DFT results

## Pd14InTe (space group P4/mmm)
r2SCAN results
volume: 15.6 Å³/atom

## SrFeNpO5 (space group C2/c)
r2SCAN+U results
formation enthalpy: -2.73 eV/atom